Computed values

| Formula | Symmetry | System | Theory | Remark | Result |
|---|---|---|---|---|---|
| wurtzite ZnO | P63mc | vacancy of O, net spin 1 μB at charge +1 and 0 μB at charge 0 | r²SCAN + one-dimensional multiphonon theory with HSE06 coupling | one charge is never the lowest (negative U); near or past the s-wave limit, so it only shows fast capture; such values missed their lab check badly, and real capture can be far faster | electron capture cross-section σ_n at room temperature via direct multiphonon emission, defect charge q = +1 before capture 2.6e-12 cm² |
| α-quartz O₂Si | P3₂21 | Cd_{Si} center, total spin moment of 1 μB in the +1 charge state and 0 μB in the 0 charge state | HSE06 + one-dimensional multiphonon theory | it has rearranged away from the named sites; the same atoms are lower as another defect; other routes probably dominate; such values missed their lab check badly, and real capture can be far faster | hole trapping cross-section at room temperature, direct multiphonon mechanism, trap charge 0 before capture 9.8e-16 cm²; hole trapping cross-section at 150 K, direct multiphonon mechanism, trap charge 0 before capture 1.3e-15 cm²; hole trapping cross-section at 450 K, direct multiphonon mechanism, trap charge 0 before capture 8.3e-16 cm²; C_p (300 K, direct multiphonon capture, defect charge q = 0 before capture) 5.6e-09 cm³/s; local Arrhenius activation energy of the cross-section for capturing a hole at charge 0, near 300 K -0.01 eV |
| 4H-SiC | P63mc | interstitial H, net spin 0 μB at charge +1 and 1 μB at charge 0 | r²SCAN + one-dimensional multiphonon theory with HSE06 coupling | a lower electronic state was found; one charge is never the lowest (negative U); one vibration describes it poorly; from an extrapolated curve; other routes probably dominate; such values missed their lab check badly, and real capture can be far faster | electron capture cross-section σ_n at room temperature via direct multiphonon emission, defect charge q = +1 before capture 3.6e-16 cm² |
| β-Si3N4 | P63/m | interstitial C, net spin 0 μB at charge +2 and 1 μB at charge +1 | HSE06 + one-dimensional multiphonon theory | such values missed their lab check badly, and real capture can be far faster | hole trapping cross-section at room temperature, direct multiphonon mechanism, trap charge +1 before capture 1.4e-18 cm²; hole trapping cross-section at 150 K, direct multiphonon mechanism, trap charge +1 before capture 1.1e-19 cm²; hole trapping cross-section at 450 K, direct multiphonon mechanism, trap charge +1 before capture 4.2e-18 cm²; C_p (300 K, direct multiphonon capture, defect charge q = +1 before capture) 1.6e-11 cm³/s; local Arrhenius activation energy of the cross-section for capturing a hole at charge +1, near 300 K 0.08 eV |
| monoclinic HfO2 | P21/c | Sr on Hf's site, net spin 2 μB at charge +2 and 1 μB at charge +1, in a metastable form at charge +1 | r²SCAN + one-dimensional multiphonon theory with HSE06 coupling | one charge would lose its carrier to a band; the host also self-traps holes; from an extrapolated curve; such values missed their lab check badly, and real capture can be far faster | hole trapping cross-section at room temperature, direct multiphonon mechanism, trap charge +1 before capture 1e-21 cm² |
| monoclinic O₂Zr | - | Cr_{Zr} center, total spin moment of 3 μB in the -1 charge state and 4 μB in the -2 charge state | DD-r²SCAN + one-dimensional multiphonon theory with HSE06 coupling | one vibration describes it poorly; such values missed their lab check badly, and real capture can be far faster | electron capture cross-section σ_n at room temperature via direct multiphonon emission, defect charge q = -1 before capture 3e-17 cm² |
| hexagonal GaN | - | (Sn_{Ga} + Va_{N}) complex, total spin moment of 1 μB in the +1 charge state and 0 μB in the 0 charge state | HISS + one-dimensional multiphonon theory with HSE06 coupling | such values missed their lab check badly, and real capture can be far faster | electron capture cross-section σ_n at room temperature via direct multiphonon emission, defect charge q = +1 before capture 1.4e-13 cm² |
| GaInO₄Zn | P2/m | Hg_{Ga} center, cation-ordered structure, total magnetic moment 0 μB for q = +1 and 1 μB for q = 0 | DD-r²SCAN + one-dimensional multiphonon theory with HSE06 coupling | a lower electronic state was found; such values missed their lab check badly, and real capture can be far faster | hole trapping cross-section at room temperature, direct multiphonon mechanism, trap charge 0 before capture 1.2e-16 cm² |
| beta-Ga₂O₃ | C2/m | C_{O} center, O site surrounded by 3 Ga atoms averaging 1.91 Å away, m_tot(q = +3) = 1 μB, m_tot(q = +2) = 0 μB, q = +3 not in its ground-state configuration | DD-r²SCAN + one-dimensional multiphonon theory with HSE06 coupling | it has rearranged away from the named sites; one charge is never the lowest (negative U); from an extrapolated curve; other routes probably dominate; such values missed their lab check badly, and real capture can be far faster | electron capture cross-section σ_n at room temperature via direct multiphonon emission, defect charge q = +3 before capture 1.5e-18 cm² |
| HfO₄Zr | Pc | Pt_{Hf} center, total spin moment of 0 μB in the 0 charge state and 1 μB in the -1 charge state | r²SCAN + one-dimensional multiphonon theory with HSE06 coupling | from an extrapolated curve; such values missed their lab check badly, and real capture can be far faster | electron capture cross-section σ_n at room temperature via direct multiphonon emission, defect charge q = 0 before capture 2.4e-16 cm² |
| ZB InP | - | Va_{P} center, total spin moment of 0 μB in the +3 charge state and 1 μB in the +2 charge state | r²SCAN + one-dimensional multiphonon theory with HSE06 coupling | one charge is never the lowest (negative U); other routes probably dominate; such values missed their lab check badly, and real capture can be far faster | hole trapping cross-section at room temperature, direct multiphonon mechanism, trap charge +2 before capture 1.1e-20 cm² |
| diamond-cubic Ge | Fd-3m | Mn on Ge's site, net spin 4 μB at charge -1 and 5 μB at charge -2 | HSE06 + one-dimensional multiphonon theory | from an extrapolated curve; other routes probably dominate; such values missed their lab check badly, and real capture can be far faster | hole trapping cross-section at room temperature, direct multiphonon mechanism, trap charge -2 before capture 1.7e-21 cm²; hole trapping cross-section at 450 K, direct multiphonon mechanism, trap charge -2 before capture 2.7e-19 cm²; C_p (300 K, direct multiphonon capture, defect charge q = -2 before capture) 3.2e-14 cm³/s; local Arrhenius activation energy of the cross-section for capturing a hole at charge -2, near 300 K 0.35 eV |